HSE06 predicts that CeP₅ [No. 11] has a computed band gap of 0.40 eV.
HSE06 gives CsRbTe₅ [No. 8] a computed band gap of 0.96 eV.